Simulation summary

CsLiSnSe2 in C2/m, No. 12, Mössbauer signal from 119Sn nuclei by r2SCAN+rVV10 => Sn Mössbauer shift δ (w.r.t. CaSnO3 or SnO2) 2.93 mm/s, quadrupole splitting (QS) at the Sn site 1.65 mm/s, principal component of the electric field gradient at the tin site -19.9 ×10²¹ V/m², asymmetry parameter of the electric field gradient at Sn 0.07
La2NiN3 in Immm, No. 71 by r2SCAN => Im ε_inter at ħω = 3 eV 5.2, Im ε_inter at ħω = 5 eV 6.1
NaLaMgH6 in P3, No. 143 by r2SCAN => n(La 5d) per atom summed over filled states 2.1, normalized first moment of the occupied La 5d projected density of states about the VBM -2.03 eV, n(La 4f) per atom summed over filled states 0.2, normalized first moment of the occupied La 4f projected density of states about the VBM -0.97 eV, n(H 1s) per atom summed over filled states 1.4, normalized first moment of the occupied H 1s projected density of states about the VBM -2.00 eV
ordered Sr3Sb0.5AsP0.5 in P21/c, No. 14 by HSE06 => calculated minimum vertical gap between the valence and conduction bands 1.46 eV, calculated electronic band gap E_g with SOC included 1.40 eV, calculated lowest direct energy gap with spin–orbit effects 1.40 eV
La6Zn23Ge in Fm-3m, No. 225 by r2SCAN => principal component of the electric field gradient at the lanthanum site -0.37 ×10²¹ V/m², asymmetry parameter of the electric field gradient at La 0.00, magnitude of C_Q(La) 1.82 MHz, frequency of the uppermost La NQR line 0.391 MHz, principal component of the electric field gradient at the germanium site 0.00 ×10²¹ V/m²
CH7ClCuN2O6 in Pnma, No. 62 by r2SCAN+U+rVV10 => n(Cu 3d) per atom summed over filled states 9.3, normalized first moment of the occupied Cu 3d projected density of states about the VBM -3.11 eV, n(C 2p) per atom summed over filled states 1.9, normalized first moment of the occupied C 2p projected density of states about the VBM -6.49 eV, n(O 2p) per atom summed over filled states 4.7, normalized first moment of the occupied O 2p projected density of states about the VBM -3.76 eV
KAc2AlO5 in I4/mcm, No. 140 by r2SCAN => m_e* in the ab plane 0.48 m₀, m_e* along c 0.51 m₀
SrMgGe2 in Pnma, No. 62 by r2SCAN => ρλ along the worst axis 93.1 ×10⁻¹⁶ Ω m²
Ba5Bi2OTe in P4/mmm, No. 123 by r2SCAN+rVV10 shifted to the HSE06 gap => n_∞ 2.86, ion-clamped dielectric constant 8.18, refractive index at 589 nm 3.33, static electronic birefringence 0.068, birefringence value (Δn) at λ = 589 nm 0.289, optical absorption edge at 1 μm⁻¹ (direct transitions only) 1.01 eV
SrCo2(HAsO4)(AsO4)(OH)·H2O in P21/c, No. 14 by HSE06 => calculated energy gap 4.24 eV
DyCuSb2 in P4/nmm by r2SCAN => plasma energy ħω_p 5.10 eV, Fermi-surface rms average of v_F 8.78 ×10⁵ m/s, λ × ρ_0 19.4 ×10⁻¹⁶ Ω m², lowest free-carrier plasma energy 2.29 eV, highest plasma frequency ω_p in any direction 6.04 eV, best-axis ρλ 14.5 ×10⁻¹⁶ Ω m²
C6H12Ga4O18P6 in P-1 by r2SCAN+rVV10 shifted to the HSE06 gap => n_∞ 1.63, ion-clamped dielectric constant 2.65, refractive index at 589 nm 1.64, static electronic birefringence 0.011, birefringence value (Δn) at λ = 589 nm 0.012, Abbe value 69
Sc2SbP in P63/mmc by r2SCAN => n(Sc 3d) per atom summed over filled states 1.8, band center ε_3d − E_F of occupied Sc states -2.41 eV, n(Sb 5s) per atom summed over filled states 1.6, band center ε_5s − E_F of occupied Sb states -9.15 eV, n(Sb 5p) per atom summed over filled states 3.9, band center ε_5p − E_F of occupied Sb states -2.29 eV
NaLi3FeH6 in R-3m, No. 166 by r2SCAN => magnitude of C_Q(H) 0.052 MHz, frequency of the uppermost H NQR line 0.043 MHz
Rh2In2Sn in P-3m1, No. 164 by r2SCAN => bulk modulus 135 GPa
SrRuRhP2 in I-4m2, No. 119 by r2SCAN => ρλ along the worst axis 49.5 ×10⁻¹⁶ Ω m²